1. 4H-carborundum (P6_3mc), vacancy-F pair (VC–FC), 4H polytype, charge +2, spin 1/2, on the quasi-cubic site of C and the quasi-cubic site of C, about C1 symmetry, nucleus: Si with 3 C at 1.86 to 1.91 Å and 1 Si at 2.60 Å, 3.2 Å from the atom with the most spin: HSE06 hybrid DFT (remark: the isotropic part lacks core polarization) smallest-magnitude principal value of the ²⁹Si hyperfine tensor -181 MHz, median-magnitude eigenvalue of A(²⁹Si) -183 MHz, largest-magnitude principal value of the ²⁹Si hyperfine tensor -256 MHz
2. bond-breaking step that turns adsorbed C2H6 into adsorbed C2H5 plus hydrogen adatom on Co/Si-terminated CoSi(100): rev-vdW-DF2 (remark: this method missed its lab check) activation energy from the adsorbed reactant 0.70 eV, energy of the activated complex relative to the reactant in the gas phase 0.33 eV